DFT results

When ZrTi2N3 [Immm] (+1% biaxial strain in the (001) plane) is calculated with DFT (PBEsol), the DOS near EF (about ±0.2 eV) is 0.417 states/eV per atom, the E_strained − E_unstrained is 3.414 meV atom⁻¹ and the average in-plane stress (tensile positive) is 5.511 GPa.

When AuPAsCl [R3m, no. 160] is calculated with DFT (PBE), the DOS near EF (about ±0.2 eV) is 0.279 states/eV per atom and the mean Fermi velocity ⟨vF⟩ is 2.565 10⁵ m/s.

When MoZrC2 [R-3m, no. 166] (-1.2% [0001] uniaxial strain) is calculated with optB88-vdW, the DOS near EF (about ±0.2 eV) is 0.340 states/eV per atom, the mean Fermi velocity ⟨vF⟩ is 4.817 10⁵ m/s, the E_strained − E_unstrained is 2.178 meV atom⁻¹ and the applied uniaxial stress (σ > 0 for tension) is -5.192 GPa.

We ran r²SCAN+rVV10 on GaBNP [P3m1, no. 156] and found that its DOS near EF (about ±0.2 eV) is 0.217 states/eV per atom.

We ran rev-vdW-DF2 on germanium monosulfide (GeS) [P63/mmc, no. 194] and found that its DOS near EF (about ±0.2 eV) is 0.127 states/eV per atom and its E − E(Cmcm) is 97.68 meV atom⁻¹.

When MoNb3CN3 [Pmm2, no. 25] is calculated with DFT (PBE), the DOS near EF (about ±0.2 eV) is 0.480 states/eV per atom.

When NiCoWSi6 [I4mm, no. 107] (under an applied pressure of 6 GPa) is calculated with optB88-vdW, the DOS near EF (about ±0.2 eV) is 0.288 states/eV per atom.

We ran r2SCAN meta-GGA on bct tin [I4/mmm, no. 139] (-2.4% [100] uniaxial strain) and found that its DOS near EF (about ±0.2 eV) is 0.523 states/eV per atom, its mean Fermi velocity ⟨vF⟩ is 15.66 10⁵ m/s and its applied uniaxial stress (σ > 0 for tension) is -0.951 GPa.

When Nb2CN [P-3m1, no. 164] (biaxial ε∥ = -1%, (0001) plane) is calculated with LAK, the DOS near EF (about ±0.2 eV) is 0.405 states/eV per atom, the E_strained − E_unstrained is 4.802 meV atom⁻¹ and the average in-plane stress (tensile positive) is -6.829 GPa.

When Nb2WC3 [P-3m1, no. 164] (under an applied pressure of 5 GPa) is calculated with LDA (VWN), the DOS near EF (about ±0.2 eV) is 0.405 states/eV per atom.

When AlB2-type zirconium diboride (+3.6% [11-20] uniaxial strain) is calculated with DFT-LDA, the DOS near EF (about ±0.2 eV) is 0.110 states/eV per atom.

We ran PBEsol+U on CrY2CaO6 [R-3, no. 148] and found that its DOS near EF (about ±0.2 eV) is 0.481 states/eV per atom, its spin polarisation near the Fermi level is 100 % and its maximum site-projected spin moment is 2.342 μB.